{"compound": "a-Nb0.95Al0.05Ox", "method": "r²SCAN with HSE06's shift", "remark": "a learned potential made the glass", "computed Tauc band gap [eV]": 4.117}
{"compound": "amorphous Ge46Sb22Se17Te15", "method": "r²SCAN with HSE06's shift", "remark": "a learned potential made the glass; this method failed a lab check: Tauc gap, between like materials", "computed Tauc band gap [eV]": 0.337}